| formula | symmetry | theory | remark | result |
|---|---|---|---|---|
| SrLa2In6 | P6/mmm | DFT-r2SCAN | metallic, and in good metals electrons carry most of the heat | bulk over shear modulus 1.55; longitudinal sound speed 3.64 km/s; transverse sound speed 2.14 km/s; mean sound speed 2.38 km/s; Debye temperature 231 K; minimum lattice thermal conductivity 0.47 W/(m K) |
| MgHfB4 | Immm | DFT-r2SCAN | - | nearest neighbours (B–B) 1.79 Å; nearest neighbours (Mg–B) 2.49 Å; nearest neighbours (Hf–B) 2.50 Å |
| Tl2HfSi3O9 | P63/m | DFT-r2SCAN | - | volume 14.5 Å³ per atom |
| SrCaPd | Pnma | DFT-r2SCAN | - | width of hyperbolic range 0.00 eV; mean interband ε2 from 800 to 2500 nm 33 |
| Co2As | Fm-3m | DFT-r2SCAN | - | wavelength (dip in reflectance) 430 nm; reflectance (dip in reflectance) 43 % |
| Sc2Si | P4/nmm | DFT-r2SCAN | - | states at the Fermi level per eV per atom of its element (Sc 3d) 0.84; states at the Fermi level per eV per atom of its element (Si 3p) 0.14 |
| K3AgPb2O6 | C2/m | DFT-r2SCAN | - | electrons per atom (filled shells, K 3p) 5.9; band centre from the valence band top (filled shells, K 3p) -13.15 eV; electrons per atom (filled shells, Ag 4d) 9.9; band centre from the valence band top (filled shells, Ag 4d) -1.81 eV; electrons per atom (filled shells, Pb 6s) 1.0; band centre from the valence band top (filled shells, Pb 6s) -7.53 eV |
| La3Ru2B2N3 | I4/mmm | DFT-r2SCAN | - | mean Bader charge (La) 1.77 e; mean Bader charge (Ru) -0.30 e; mean Bader charge (B) 0.58 e; mean Bader charge (N) -1.95 e |
| D019 Fe3Ga | - | DFT-r2SCAN | - | mean Bader charge (Fe) 0.03 e; mean Bader charge (Ga) -0.10 e |
| FeV3O8 | Cm | r2SCAN+U | - | field gradient Vzz (Fe) 6.51 ×10²¹ V/m²; field gradient's asymmetry (Fe) 0.14 |
| Y6FeAl2 | P-62m | DFT-r2SCAN | - | mean Bader charge (Y) 1.21 e; mean Bader charge (Fe) -2.84 e; mean Bader charge (Al) -2.22 e |
| Ti2RuPt5 | Pbam | DFT-r2SCAN | - | mean Bader basin volume (Ti) 8.8 Å³; mean Bader basin volume (Ru) 14.8 Å³; mean Bader basin volume (Pt) 17.2 Å³ |
| Ba2AlV2F11 | P32 | r2SCAN+U | - | mean Bader charge (Ba) 1.76 e; mean Bader charge (Al) 2.63 e; mean Bader charge (V) 1.61 e; mean Bader charge (F) -0.85 e |
| Eu2RhPdGa4 | Amm2 | DFT-r2SCAN | - | plasma frequency 3.83 eV; rms Fermi velocity 3.88 ×10⁵ m/s; resistivity times mean free path 15.0 ×10⁻¹⁶ Ω m²; lowest plasma frequency 3.47 eV; highest plasma frequency 4.22 eV; resistivity times mean free path along best axis 11.9 ×10⁻¹⁶ Ω m² |
| BaPdTe | P-6m2 | r2SCAN+rVV10 | - | bulk over shear modulus 2.04; longitudinal sound speed 3.66 km/s; transverse sound speed 2.00 km/s; mean sound speed 2.23 km/s; Debye temperature 216 K; minimum lattice thermal conductivity 0.45 W/(m K) |
| NaTl2CeI6 | R3 | r2SCAN+U | - | site moments (Ce) 1.03 μB |